## Mg2Ti2Ir2InAl (P-4m2)
GW (G₀W₀@PBEsol) results
calculated minimum direct band gap: 1.322 eV
median energy of optical transitions: 2.940 eV